First-principles data

1. Au2Sc2Sn (P4/mbm, no. 127), at the r2SCAN equilibrium geometry: HSE06 + Boltzmann transport with a constant mean free path (remark: the same calculation in r2SCAN missed its lab check; so anisotropic that a polycrystal's value can lie far from the mean) weak-field ordinary Hall coefficient at 295 K with the magnetic field along the a axis -1.84 ×10⁻¹⁰ m³/C, RH (ordinary, B → 0, B ∥ c, T = 295 K, negative if electron-like) 10.5 ×10⁻¹⁰ m³/C, 295 K ordinary Hall coeff. (low field, avg. over directions, − for electrons, + for holes) 2.29 ×10⁻¹⁰ m³/C